Calculated properties

compound	system	method	remark	result
YF₃ (010) surface	reaction YBr2* + F* + HBr(g) → YBr3* + HF(g) at a top Y atom (originally bonded to 8 F), 1.66 nm² cell	ωB97M-V//r2SCAN+rVV10	not checked against measurements	energy of reaction for ligand uptake 0.06 eV
rhombohedral Bi₂Se₃	Pᵢ center	DD-RSH-CAM	a lower state may be missing; a charge may not be stable; a further charge may be stable; this method missed its lab check	highest stable defect charge state 5 e; lowest stable net charge -1 e
monoclinic Ga₂O₃	K_Ga center, octahedral Ga site, charge -2, no free-carrier scattering, 1e20 defects/cm³	PBEsol (partly with r2SCAN force constants) + T-matrix and Boltzmann transport	the same calculation in r2SCAN missed its lab check on dopants that give free carriers; the defect's scattering is probably a little low; the longest shear waves are probably too slow	average phonon-defect scattering rate at 1 THz due to force-constant changes only 1.1 ns⁻¹
a-InGaZnO (In:Ga:Zn = 2:2:1)	Ga atom (bonded to 4 O; 2.77 Å from the defect) at interstitial H (charge -1; as a hydroxyl; nearest metals In at 2.6 Å, Ga at 2.7 Å, In at 2.8 Å, Ga at 2.8 Å and In at 2.8 Å)	HSE06 on r2SCAN geometries	such values missed their lab check; a learned potential made the glass; metals trap two of the electrons, and in HSE06 such forms are almost never as stable as charge +1; includes a lasting rearrangement of the glass	NQCC C_Q for Ga-71 14.4 MHz